DFT results

Q: What does DFT (r2SCAN) give for Ir₈Cu intermetallic (No. 139)?
A: The lightness in the CIE L*a*b* color space is 89, the color coordinate a* is 0.00, the b* value is 1 and the C*_ab is 1.